Calculated properties

[r²SCAN with semicore states] amorphous InGaZnO4 of low density (5.24 g/cm³), O atom (bonded to 1 In, 1 Ga and 1 Zn at 1.81 to 2.08 Å), defect-free, quenched sample 8 (remark: such values missed their lab check; a learned potential made the glass): ¹⁷O quadrupole coupling constant (C_Q) = 5.21 MHz